- Eu2Nb2O7 (C2/m): r²SCAN Nb–O nearest-neighbor distance 1.85 Å, Eu–O nearest-neighbor distance 2.38 Å